First-principles data

1. PbGeTeO6 (P312): r²SCAN+rVV10 mean atomic volume 13.6 Å³ per atom
2. K3SiF7 (P4/mbm): r²SCAN ρ_calc 2.88 g cm⁻³, energy relative to competing phases 0 meV/atom, cohesive energy per atom 4.54 eV atom⁻¹
3. ReOCl3 (C2/m): r²SCAN+rVV10 ρ_calc 4.94 g cm⁻³, energy relative to competing phases 20 meV/atom, cohesive energy per atom 4.08 eV atom⁻¹, total density of states (TDOS) at E_F 0.39 per eV per atom
4. MgB2N2 (R-3m): HSE06 net magnetic moment μ 0.00 μ_B/atom
5. Li4NH (I4_1/a): PBE compression modulus 45 GPa
6. FeNaGe2O6 pyroxene: r²SCAN+U ρ_calc 4.51 g cm⁻³, energy relative to competing phases -25 meV/atom
7. Pt2MnTi (Fm-3m): r²SCAN calculated energy band gap 0.00 eV
8. ZrMnNi4 (F-43m): r²SCAN largest site-resolved magnetic moment 3.98 Bohr magnetons, μ_0M_s 0.78 T, magnitude of the spin polarization at the Fermi level 44 %, ferromagnetic stabilization energy relative to the lowest competing magnetic order 80 meV per magnetic atom
9. H2SiO2 (P6_122): r²SCAN ρ_calc 1.90 g cm⁻³, energy relative to competing phases 22 meV/atom, cohesive energy per atom 4.79 eV atom⁻¹
10. SnAg2Li2Te4 (Ccce): r²SCAN net magnetic moment μ 0.00 μ_B/atom
11. Rb2NiP2 (Cmcm), temperature: 300, doping: 20: r²SCAN conductivity effective mass at an electron concentration of 10²⁰ cm⁻³ and 300 K 1.29 m_0, Fermi surface complexity factor at 300 K for an electron concentration of 10²⁰ cm⁻³ 3.9, peak thermoelectric power factor (PF) for electrons along the most favorable axis at 300 K with a constant relaxation time of 10 fs 41.1 μW/(cm K²), p-type conductivity mass at 300 K and a doping level of 10²⁰ cm⁻³ 1.61 m_0, p-type Fermi surface complexity factor N_v*K* at 10²⁰ cm⁻³ and 300 K 4.0, p-type PF_max (best axis, 300 K, τ = 10 fs) 52.5 μW/(cm K²)
12. Ac2Cu2O5 (Pmmm): r²SCAN calculated energy band gap 0.51 eV
13. Be3(AsO4)2·2H2O (C2/c): r²SCAN+rVV10 ρ_calc 3.10 g cm⁻³, energy relative to competing phases -11 meV/atom, cohesive energy per atom 4.74 eV atom⁻¹
14. Rb2AuBr (Fm-3m): r²SCAN+rVV10 G 12 GPa, Young's modulus (Y) 29 GPa
15. Ir2InLuS6 (R3): r²SCAN compression modulus 110 GPa
16. LiMn2BO4 (Pc): r²SCAN largest site-resolved magnetic moment 3.89 Bohr magnetons, μ_0M_s 0.00 T, ferromagnetic stabilization energy relative to the lowest competing magnetic order -203 meV per magnetic atom
17. W8B2C7 (R-3m): r²SCAN G 286.7 GPa, Young's modulus (Y) 691 GPa
18. PdNiMn (I4mm): r²SCAN mean atomic volume 13.1 Å³ per atom
19. CuLa2Br (R-3m), NSP calculation: r²SCAN ρ_calc 5.94 g cm⁻³, cohesive energy per atom 4.09 eV atom⁻¹, total density of states (TDOS) at E_F 0.86 per eV per atom
20. GdLaI6 (R3): r²SCAN+rVV10 E_form -1.65 eV atom⁻¹
21. Au2YLaSi2 (P-6m2): r²SCAN E_form -0.93 eV atom⁻¹
22. Pt3PdGd2Ge4 (P-4m2): r²SCAN compression modulus 140 GPa
23. BiZnPd2O6 (Cccm): r²SCAN+rVV10 ρ_calc 8.13 g cm⁻³, energy relative to competing phases 73 meV/atom, cohesive energy per atom 3.98 eV atom⁻¹, total density of states (TDOS) at E_F 0.39 per eV per atom
24. Fe2O3 (C2/m): r²SCAN+U+rVV10 calculated E_g (direct) 2.31 eV [experiment: Fe2O3 (corundum, R-3c): smallest direct gap 2.58 eV (photoelectrochemical spectral response)]